Calculated properties

- BaCaP (space group P4/nmm): LDA (VWN) mean density of states in a window of roughly ±0.2 eV centred on E<sub>F</sub> 1.130 states/eV per atom
- Hg<sub>2</sub>Ge<sub>2</sub>PAs<sub>3</sub> (space group C2), under biaxial strain of -1% in the (001) plane: SG4 strain energy E<sub>s</sub> 1.949 meV per atom, mean in-plane stress (negative in compression) -1.218 GPa
- Ti4AgAl5 (space group P4/mmm), +1.6% uniaxial strain along [001]: PET-MAD-S 1.6 (machine-learned potential) average volume per atom 16 Å³ per atom
- As2TeSeBr2 (space group Pm): rev-vdW-DF2 enthalpy of formation -0.4 eV/atom
- CdGa<sub>2</sub>GeAs<sub>4</sub> (space group I-42m), keeping the CdGa<sub>2</sub>SnAs<sub>4</sub> lattice: PET-OMat-S+D3(BJ) (machine-learned potential) shear modulus (VRH average) 28.97 GPa, VRH-averaged elastic modulus E 71.93 GPa, elastic constant C<sub>11</sub> 72.55 GPa, elastic constant C<sub>12</sub> 35.66 GPa, elastic constant C<sub>13</sub> 32.10 GPa, elastic constant C<sub>33</sub> 72.53 GPa
- CrFe<sub>5</sub>In<sub>2</sub> (space group I4/mmm): DFT-PBEsol enthalpy of formation 0.2 eV/atom
- Nb<sub>2</sub>GaC (space group R3m): DFT (r2SCAN) bulk modulus B<sub>0</sub> 190 GPa
- MnRhCoSi (space group F-43m), under biaxial strain of -3% in the (001) plane: hybrid DFT (HSE06) mean density of states in a window of roughly ±0.2 eV centred on E<sub>F</sub> 0.200 states/eV per atom, degree of spin polarisation around E<sub>F</sub> 71.54 %, maximum local spin moment 3.764 Bohr magnetons
- HfV2Te4 (space group Cm): hybrid DFT (HSE06) calculated band gap 0.3 eV
- Ti6Co5Ir (space group Immm), +2% uniaxial strain along [010]: DFT-PBEsol net magnetic moment μ 0.4 Bohr magnetons per atom
- Pd<sub>4</sub>AuCuSn<sub>4</sub> (space group Pm), uniaxial [010] strain of +3.6%: hybrid DFT (HSE06) (remark: doubtful) strain energy E<sub>s</sub> 7.747 meV per atom
- WV<sub>2</sub>S<sub>2</sub>Se<sub>4</sub> (space group P3m1): r²SCAN+rVV10 maximum local spin moment 1.085 Bohr magnetons
- Cs<sub>2</sub>LiYI<sub>6</sub> (space group Fm-3m), uniaxial [110] strain of +1%: TASK (remark: doubtful) m<sub>e</sub>* 1.24 m₀
- cubic BaZrO<sub>3</sub>, under biaxial strain of -3% in the (110) plane: HISS m<sub>e</sub>* 0.47 m₀
- GdAu2Mg (space group Fm-3m), on the lattice of GdAu2Li: DFT-PBEsol average nearest-neighbour interatomic distance 2.952 Å, mean distance d<sub>avg</sub> of the 8 nearest atoms from the Mg site 2.952 Å
- LuAlH<sub>6</sub> (space group R-3m): hybrid DFT (HSE06) (remark: doubtful: it includes the strain energy of another functional's geometry) enthalpy of formation -0.3 eV/atom
- Mg<sub>2</sub>Cd<sub>3</sub>S<sub>3</sub>Se<sub>2</sub> (space group Imm2), uniaxial [001] strain of -1%: DFT (r2SCAN) m<sub>h</sub>* (harmonic average over directions) 0.543 m₀, strain energy E<sub>s</sub> 0.225 meV per atom, axial stress under uniaxial loading (tensile positive) -0.241 GPa
- MnAgCu<sub>2</sub> (space group R-3m): DFT (r2SCAN) net magnetic moment μ 0.0 Bohr magnetons per atom
- LuF<sub>3</sub> (space group P6<sub>3</sub>/mmc): DFT (r2SCAN) calculated E<sub>g</sub>^dir 8.632 eV
- Mg<sub>4</sub>SnO<sub>5</sub> (space group I4): DFT-PBEsol m<sub>e</sub>* 0.74 m₀
- IrPtNi<sub>3</sub>Al<sub>5</sub> (space group P4mm): DFT (LDA) calculated band gap 0.0 eV
- Pd<sub>5</sub>Cu<sub>3</sub> (space group C2/m): DFT-PBEsol enthalpy of formation 0.0 eV/atom
- β-CuCNS (space group R3m), under biaxial strain of -3% in the (10-10) plane: hybrid DFT (HSE06) c lattice constant 15.93 Å, crystal density 2.869 g/cm3, average nearest-neighbour interatomic distance 1.467 Å, shortest center-to-vertex distance in the C coordination polyhedron 1.158 Å, d<sub>max</sub> from C to its first coordination shell 1.158 Å; vs experimental value: unstrained CuCNS (β, 3R, R3m): a = 3.856, c = 16.453 Å (single crystal, X-ray diffraction); unstrained CuCNS (phase not stated): density 2843 kg/m³ (298 K)
- ScGa2Sb3As6 (space group P3m1): r²SCAN-L (remark: doubtful: it includes the strain energy of another functional's geometry) enthalpy of formation -0.2 eV/atom
- CClF<sub>3</sub> (space group Cmc2<sub>1</sub>): HSE06+D3 (remark: doubtful: two programs disagree under rVV10) lattice parameter a 7.277 Å, unit-cell edge length b 9.699 Å, c lattice constant 4.783 Å, shortest center-to-vertex distance in the C coordination polyhedron 1.333 Å, d<sub>max</sub> from C to its first coordination shell 1.334 Å
- Ba<sub>6</sub>Mo<sub>2</sub>N<sub>6</sub>O (space group R-3): DFT (LDA) calculated E<sub>g</sub>^dir 0.827 eV
- Sc<sub>2</sub>MnRu<sub>3</sub> (space group P-3m1): DFT-PBEsol average volume per atom 15 Å³ per atom
- LiS (space group P6<sub>3</sub>/mmc), under biaxial strain of +1.5% in the (0001) plane: DFT (LDA) m<sub>h</sub>* (harmonic average over directions) 0.860 m₀
- FeSi<sub>5</sub> (space group I4/mcm), under biaxial strain of -2% in the (001) plane: DFT (r2SCAN) out-of-plane strain normal to (001) 0.832 %
- BeHgZn3Se5 (space group C2, no. 5), Imm2 chemical order, 40% hetero-pairs: DFT (r2SCAN) average volume per atom 23 Å³ per atom
- La<sub>4</sub>Y<sub>2</sub>Ge<sub>3</sub>Se<sub>3</sub> (space group C2/m): PET-OMAD-S (machine-learned potential) enthalpy of formation -1.4 eV/atom
- Zr<sub>3</sub>NO (space group R-3), applied [1-100]–[0001] shear of +3.38%: DFT (r2SCAN) calculated band gap 0.0 eV